When an atomically thin sheet of WTe2 (bilayer, one layer rotated by 180°, Te directly above W) is calculated with DFT (LDA), the computed energy band gap is 1.01 eV.
We ran PBE+D3(BJ) on ordered Cd0.25Mg0.75Se [Cm] (remark: doubtful: it includes the strain energy of another functional's geometry) and found that its formation energy per atom is -1.06 eV atom⁻¹.
We ran DFT-PBE on MnRuO3 [R3c] and found that its net magnetization is 0.60 μB per atom.
When GaAlSbAs [Pm] (1 + 1 superlattice) is calculated with PET-OMAD-S (machine-learned potential), the polycrystalline shear modulus in the Voigt-Reuss-Hill approximation is 32.30 GPa, the Young's modulus E in the Hill approximation is 81.23 GPa, the Hill-averaged Poisson ratio is 0.257, the calculated Vickers hardness (empirical relation) is 4.877 GPa, the longitudinal wave velocity of the polycrystalline aggregate is 4.571 km s⁻¹ and the transverse acoustic velocity v_T in polycrystalline form is 2.612 km s⁻¹.